Computed values

crystal, symmetry, system, method, remark, result
N(CH3)2* → CH3NCH2* + H* on the Al-terminated Ni2Al3(10-11) surface, -, -, harmonic transition-state theory on RPBE//rev-vdW-DF2, "the barrier may be too low, as DFT didn't follow the whole path", "200 °C forward rate constant, log10(k/s⁻¹) 3.1; 300 °C forward rate constant, log10(k/s⁻¹) 4.9; 400 °C forward rate constant, log10(k/s⁻¹) 6.2; log10 of the reverse rate constant in s⁻¹ at 300 °C, per site at unit coverages 2.9"
"AlN:Si,C (rock salt, Si cation fraction 2.08%, C anion fraction 2.08%)", -, "no applied stress, one SQS realization with cell contents Al47SiCN47", r²SCAN+rVV10, -, cell volume divided by the number of cation sites 16.43 Å^3
"hydroxylated wurtzite ZnO(0001), with 5.6 bridging OH per nm²", -, "N atom (bonded to 2 C and Hf, and to Zn of the surface; one of 2 alike) of intact adsorbed Hf(NMe2)4, coverage 0.92 per nm²", HSE06 ΔSCF on r²SCAN+rVV10 geometries, "its lab check passed, but had no case like this; the slab has an unscreened polarization field; the slab's own field lowers the top's lines by roughly 0.2 eV against the substrate's; a bond of the surface opens", binding energy Eb of the nitrogen 1s level with respect to the vacuum level of the surface without adsorbates (calibrated to one measured line) 401.28 eV
amorphous In-Ga-Zn oxide (In:Ga:Zn = 2:3:1), -, "Ga atom (bonded to 5 O; 3.55 Å from the defect) at an O vacancy (charge 0; the missing O was bonded to 2 In, 1 Ga and 1 Zn; nearest metals In at 1.9 Å, Ga at 2.2 Å, Zn at 2.4 Å, In at 2.8 Å and Ga at 3.5 Å)", r²SCAN, such values missed their lab check; a learned potential made the glass, ⁷¹Ga quadrupole coupling constant (C_Q) -23.8 MHz; quadrupolar asymmetry parameter ηQ 0.30
amorphous oxide with a metal composition of In:Ga:Zn = 1:3:2, -, "In atom (bonded to 4 O; 3.70 Å from the defect) at an O vacancy holding one H (charge -1; as H on metal; the missing O was bonded to 2 Ga and 1 Zn; nearest metals Ga at 1.5 Å, Ga at 1.7 Å, Zn at 2.3 Å, Ga at 3.2 Å and Ga at 3.3 Å)", r²SCAN, "such values missed their lab check, which had only other elements; a learned potential made the glass; metals trap two of the electrons, and in HSE06 such forms are almost never as stable as charge +1", ¹¹⁵In NQCC (C_Q) -159 MHz; quadrupolar asymmetry parameter ηQ 0.58
wurtzite aluminum nitride, -, "complex formed by Sc replacing Al and B replacing Al, charge 0, C1 symmetry, local vibrational mode: the highest of 2, mainly a stretch of N-B, in a phonon gap", r²SCAN, -, fraction of the mode's kinetic energy localized on the defect's B atom 0.19; mode kinetic energy fraction on N at 1.66 Å from the defect's B 0.14; mode kinetic energy fraction on N at 1.62 Å from the defect's B 0.12; mode kinetic energy fraction on N at 1.68 Å from the defect's B 0.06; mode kinetic energy fraction on N at 1.73 Å from the defect's B 0.03
"bare, distorted (100) surface of cubic TaN", -, "surface Ta atom (bonded to 5 N, and to S of the adsorbate; 0.7 Å below the adsorbate-free surface's top heavy atom) beside intact adsorbed thiophene, θ = 0.65 nm⁻²", PBEsol ΔSCF on r²SCAN+rVV10 geometries, "its lab check passed, but had no case like this; the thin slab distorts; the surface is metastable, as it has a lower form; the slab is probably too thin, so it may be 0.4 eV off", EB(Ta 4f7/2) − EB(substrate Ta 4f7/2) -0.18 eV
hydroxylated α-Al2O3(0001) slab bearing 15.3 bridging OH per square nanometer of surface, -, "band of the Si-O stretch of O bonded to two Al and Si (mixed with the bend of OH bonded to two Al; skeletal bend at Si bonded to three C and O; one mode per cell) at the reacting site before the step O-SiMe3* + TiCl4 → O-TiCl3* + SiMe3Cl (earlier: SiMe3(NMe2) binds at O-H and loses NMe2 as HNMe2), cell area 1.4 nm²", GGA-PBEsol, such values missed their lab check in r2SCAN+rVV10, harmonic frequency ω 902 1/cm
amorphous gallium zinc oxide with an atomic Ga:Zn ratio of 1:1, -, "O atom (bonded to 2 Ga and 1 Zn; 2.84 Å from the defect) at interstitial H (charge -1; as a hydroxyl; nearest metals Zn at 2.2 Å, Zn at 2.4 Å, Ga at 2.5 Å, Ga at 3.0 Å and Ga at 3.0 Å)", r²SCAN, "not checked against measurements; a learned potential made the glass; metals trap two of the electrons; includes a lasting rearrangement of the glass; without the cell's charged background, about 0.2 eV higher per unit of positive charge; with the core hole its sign may differ", initial-state O 1s core-level binding energy shift relative to the O average in the defect-free film 0.00 eV; initial-state O 1s core-level shift (CLS) from the same atom's binding energy in the pristine structure 0.02 eV
"vacancy-compensated Be-doped Pca2₁ Hf0.5Zr0.5O2, Be on 3.12% of cation sites and vacancies on 1.56% of O sites", -, "uniform switching through the tetragonal structure, (001) film, ε_biax = 0%, one quasirandom Zr16Hf15BeO63 cell", r²SCAN, not checked against measurements; the tetragonal structure is distorted, polarisation switching barrier 40.9 meV per formula unit; energy difference between the reversed and initial states at fixed dopant positions 18.0 meV per formula unit; half of the polarisation reversal 2P_s along the c-axis 43.8 μC/cm2
ordered Hf0.5Zr0.5O2, "Pc, no. 7", "complex formed by a missing O atom and Ta replacing Hf, ordered alloy, ground-state structure in each charge state", HSE06, its two charges lie on unlike sites or axes; not checked against measurements, "defect level E(+3/+1) − Ev, hydrostatic strain with ΔV/V₀ = -1.5% 3.497 eV; defect level E(+3/+1) − Ev, hydrostatic strain with ΔV/V₀ = +1.5% 3.609 eV; defect level E(+3/+1) − Ev, (001) biaxial strain of -2% 3.419 eV; defect level E(+3/+1) − Ev, (001) biaxial strain of +2% 3.694 eV; ε(+3/+1) − E_VBM under [100] uniaxial stress at -1% strain 3.522 eV; ε(+3/+1) − E_VBM under [100] uniaxial stress at +1% strain 3.586 eV"
(2×1)-reconstructed Si0.5Ge0.5(100) surface with each dimer atom terminated by one fluorine atom, -, "etch step (*Ge)(*Si)(*SiF)GeF + HF(g) → (*Ge)(*SiF)GeF2 + *SiH (HF breaking the Ge-Si back bond), at the Ge initially bonded to F (1.75 Å), Si (2.40 Å), Si (2.47 Å) and Ge (2.44 Å), breaking its 2.40 Å bond, 1.22 nm² cell", r²SCAN+rVV10, one random arrangement of the alloy, "vibrational zero-point correction to ΔE‡ with respect to the pre-reaction adsorption complex -0.13 eV; zero-point energy difference, transition state minus isolated reactants -0.06 eV; zero-point contribution to the adsorption energy of the reactant 0.07 eV; ZPE(product) − ZPE(separated reactants) 0.01 eV"
amorphous form of Ga2O3, -, "O atom (neighbours Ga at 1.81 Å (which has 4 O), Ga at 1.84 Å (4 O), Ga at 2.03 Å (5 O)), no defects, quench #7, broadening = 1 eV, energy calibrated to expt. ZnO peak", LAK with a full core hole on r²SCAN geometries, not checked against measurements; a learned potential made the glass, "O K-edge XANES peak height (absolute cross section, peak 1 of 3) 0.96 Mb; O K-edge XAS peak cross-section (peak 2 of 3) 0.76 Mb; oxygen K-edge X-ray absorption cross section at peak 3 of 3 0.69 Mb"
elementary step (CH3)3CNH2* → CH3C(CH2)(CH3)NH2* + H* on EtCp-covered Rh(111) (1.9 EtCp nm⁻²), -, surface cell area 1.57 nm², r²SCAN+rVV10//rev-vdW-DF2, the same calculation in rev-vdW-DF2 missed its lab check on clean surfaces' barriers; the slab's lower magnetic state isn't used, activation energy (Ea) relative to the adsorbed reactant state 0.74 eV
tetragonal Os2Al3, "I4/mmm, no. 139", "free-standing 2.2 nm thick (110) film, number of atomic layers: 10, T: 300 K, transport axis: [1-10]", RPBE on rescaled r²SCAN geometries, not checked against measurements, Sharvin conductance per unit width 14.2 G₀/nm; area-normalized ballistic conductance 0.494 ×10¹⁵ S/m²; specific ballistic conductance (G/A) divided by its bulk value 0.887; conductivity relative to bulk at the same constant relaxation time 0.514
the reaction Ir(C2H4)2* → Ir(C2H4)* + C2H4* on Ir(100), -, -, RPBE//rev-vdW-DF2, a bond is so stretched that an adsorbate may be little more than its pieces, activation energy (Ea) relative to the adsorbed reactant state 0.20 eV
zinc-blende gallium(III) arsenide, -, "Fe replacing Ga, M_tot = 5 μ_B at q = 0, M_tot = 4 μ_B at q = -1", DD-r²SCAN + one-dimensional multiphonon theory with HSE06 coupling, "other routes probably dominate; such values missed their lab check badly, and real capture can be far faster", "direct multiphonon hole capture cross-section at 300 K, charge state -1 6.8e-23 cm²"
"gaseous AlC11H29OSi2, the monomer of Al2(CH2SiMe3)4(OiPr)2 (CH2SiMe3 has SMILES C[Si](C)(C)[CH2-])", -, "from the crystal with space group P-1, 2 formula units per primitive cell, hypothetical packing copied from the In analogue", rev-vdW-DF2, -, net dipole moment 1.25 D
"Y-Ta co-doped Pbcn Hf0.5Zr0.5O2 (6.25 cat.% Y, 6.25 cat.% Ta)", -, "epitaxially strained to the (001) plane of the polar phase at -2% biaxial strain, in its own lowest-energy orientation, single Hf14Zr14Y2Ta2O64 SQS", r²SCAN+rVV10, not checked against measurements, "min(apc, bpc, cpc) 4.949 Å; intermediate pseudocubic lattice parameter 5.150 Å; length of the longest pseudocubic cell edge 5.722 Å"
MoCl4(ads) on C2H5-precovered Mo(110) with a C2H5 areal density of 3.6 × 10^14 cm⁻², -, surface cell area 1.12 nm², RPBE//rev-vdW-DF2, the same calculation in rev-vdW-DF2 missed its lab check on clean surfaces; it may split as it lands, energy of adsorption (negative = exothermic) -1.75 eV
"a-Si2N2O with 1.7 NH2/nm², 3.4 OH/nm² and 3.4 NH/nm²", -, "C atom (bonded to 3 H and O; one of 4 alike) of intact adsorbed Hf(OMe)4, θ = 0.85 nm⁻²", r²SCAN ΔSCF on r²SCAN+rVV10 geometries, "not checked against measurements; one small patch, and a learned potential made the glass; the surface is metastable, as it has a lower form", C 1s core-electron binding energy shift (ΔCEBE) from C bonded to 3 H and O in an isolated Hf(OMe)4 molecule -0.78 eV; initial-state part of the C 1s shift (relative to C bonded to 3 H and O in gaseous Hf(OMe)4) 0.14 eV; final-state (screening) part of the C 1s shift (relative to C bonded to 3 H and O in gaseous Hf(OMe)4) -0.92 eV
rhombohedral perovskite LAO, -, "complex formed by Sr replacing La and F replacing O, most stable geometry for each charge state", HSEsol, "rough, as the host's stress is far from linear; the supercell may bias an open shell's anisotropy; depends on the cell's size; not checked against measurements", "linear strain dependence of the formation energy under in-plane biaxial tension on (001), defect charge +1, Fermi level pinned at the valence band edge 168 meV/%; minimum ∂E_form/∂ε over orientations, uniaxial tension along [100] with lateral relaxation, charge state +1, Fermi level at Ev -31 meV/%; strain coefficient of the formation energy (tension positive) for uniaxial loading along [100] with free lateral relaxation, most positive over orientations, charge +1, Fermi level at EV 86 meV/%"
cubic ordered Ga0.75Al0.25P, "P-43m, no. 215", "W replacing Al, chemically ordered alloy", HSE06, -, zero-phonon line for hole capture in charge state 0 1.18 eV; Franck–Condon relaxation energy on hole trapping by the 0 charge state 0.08 eV; PL band maximum ħω_max for radiative capture of a VBM hole in charge state 0 1.09 eV; 300 K emission peak width (FWHM) for capture of a VBM hole by the 0 charge state 0.15 eV
"hydroxylated α-cristobalite SiO2(101) (single silanols, 4.9 OH/nm²)", -, "band of the O-H stretch of OH bonded to Si (one mode per cell) at the reacting site after the step O-HfI3* + H2S → O-HfI2(SH)* + HI (earlier: HfI4 binds at O-H and loses I as HI), cell area 1.6 nm²", GGA-PBEsol, not checked against measurements; the product may have lower forms, IR band intensity per simulation cell (electric field along the surface normal) 1.1 km/mol
"TiO2 (anatase, (101) surface, no adsorbates)", -, "ordered monolayer of the thiol C6H6S (R-SH → RS* + H*, R = phenyl, H* on a surface anion), Γ = 5.17 molecules nm⁻², 2/cell", BEEF-vdW on rev-vdW-DF2 geometries, "not checked against measurements; not every molecule is bonded to the surface; protons moved, so the layer isn't quite the equation's product", monolayer formation energy per molecule from the uncoated substrate and the vapor (negative values favorable) -0.27 eV
amorphous indium gallium oxide with an atomic In:Ga ratio of 1:2, -, "Ga atom (bonded to 4 O; 3.79 Å from the defect) at an O vacancy (charge 0; the missing O was bonded to 2 In and 2 Ga; nearest metals Ga at 1.5 Å, In at 1.8 Å, In at 2.2 Å, Ga at 2.5 Å and Ga at 3.7 Å)", HSE06 on r²SCAN geometries, "such values missed their lab check; a learned potential made the glass; the sign means little, as η is near 1", ⁷¹Ga quadrupole coupling constant (C_Q) -15.4 MHz
cubic zinc telluride (ZnTe), "F-43m, no. 216", K in an interstitial position, r²SCAN+rVV10, the guest may have taken a host atom's site; this charge state isn't settled, "Q_Bader(K), q = -1 0.70 e"
reaction HfH(NH2)CpCl2* → HfHCpCl2* + NH2* on Hf/N-terminated HfN(100), -, -, rev-vdW-DF2, this method puts whole depositions too far uphill, "energy change of the surface reaction, each species adsorbed on its own 0.21 eV"
"slab model of the monoclinic Hf0.5Zr0.5O2 (001) surface (P21/c, free-standing, 6 cation layers)", -, "Hf and Zr alternating by plane, 2×1 in-plane cell, bare surfaces, substitutional In on Hf (2) and O vacancies (1) per 53 Å² cell, dopants in the outermost cation layer at the face with the lower undoped vacuum level", LDA on r²SCAN+rVV10 geometries, not checked against measurements, "energy of solution per In ion, bixbyite In2O3 taken up, monoclinic HfO2 given off -0.120 eV per In; doping-induced change in the work function difference between faces (initially higher vacuum-level face minus initially lower) 0.03 eV"
monoclinic hafnia, "P21/c, no. 14", "complex formed by Zr replacing Hf and Lu replacing Hf, charge 0, spin 1/2, about C1 symmetry, nucleus: Zr with 7 O at 2.01 to 2.27 Å, part of the defect, 3.8 Å from the atom with the most spin", HSE06, the isotropic part is numerically unsure by about 3 MHz; the isotropic part lacks core polarization, smallest-magnitude principal value of the ⁹¹Zr hyperfine tensor 0.18 MHz; ⁹¹Zr hyperfine interaction tensor eigenvalue of second-largest magnitude 0.40 MHz; largest-magnitude principal value of the ⁹¹Zr hyperfine tensor 0.46 MHz
amorphous gallium zinc oxide with an atomic Ga:Zn ratio of 1:2, -, "Zn atom (bonded to 4 O at 1.95 to 2.12 Å), pristine, quenched model 4", LAK on r²SCAN geometries, such values missed their lab check; a learned potential made the glass, electric quadrupole interaction constant C_Q(⁶⁷Zn) 30.9 MHz
the reaction Ti(CH3)Cl3* → Ti(CH2)Cl3* + H* on Al-terminated Al3Ti(110) precovered with 5.7 C2H5 per nm², -, 1.4 nm² cell, optB88-vdW//rev-vdW-DF2, "the same calculation in rev-vdW-DF2 missed its lab check on clean surfaces' barriers; the layer rearranges into a higher form than its reference, and a lower one may exist; a lower path may have been missed", TS energy vs. gas-phase reactant 1.64 eV